DFT results

According to LAK on r²SCAN+rVV10 geometries, 2H-WS2 (P63/mmc) with Te on 2.08% of the S sites (7.7×10²⁰ cm⁻³) (bulk layered crystal, periodic array of neutral dopants, at the undoped r2SCAN+rVV10 lattice, no spin-orbit coupling) (remark: not checked against measurements) has a calculated undoped host band gap of 1.193 eV and a calculated doped-supercell band gap (filled to empty bands, sampled k-points) of 1.125 eV.